DFT results

| Formula | Symmetry | System | Functional | Remark | VBM depth below vacuum [eV] |
|---|---|---|---|---|---|
| SrMoF₆ | R-3, No. 148 | (0001)-oriented surface, Sr termination above 3 F, from the bulk band edges | HSE | - | 6.07 |
| BiMg₂VO₆ | Cmcm, No. 63 | (010)-oriented surface, 2 O termination above V, from the bulk band edges | r²SCAN | - | 8.60 |
| Sc₂ZrMoO₈ | Cmmm, No. 65 | (112)-oriented surface, O termination above 3 O, from the bulk band edges | r²SCAN | - | 7.22 |
| vivianite (Fe₃(PO₄)₂·8H₂O) | - | (20-1)-oriented surface, 2 H termination above 2 O, 2 H, 2 O and P, from the bulk band edges | r²SCAN+U+rVV10 | - | 4.56 |
| trirutile cobalt(II) antimonate | - | (100)-oriented surface, 3 O termination above CoSb₂, from the bulk band edges | r²SCAN+U | - | 7.90 |
| Dy₄B₄O₁₁F₂ | C2/c, No. 15 | (20-1)-oriented surface, BOF termination above O, from the bulk band edges | r²SCAN | 4f levels left out | 7.62 |
| ZrNbO₄ | C2/m, No. 12 | (100)-oriented surface, O termination above Nb, O and O, from the bulk band edges | HSE | - | 4.94 |
| CoMnV₄O₁₂ | P1, No. 1 | (010)-oriented surface, O (out of VO) termination above V (out of VO) and O, from the bulk band edges | r²SCAN+U | - | 7.69 |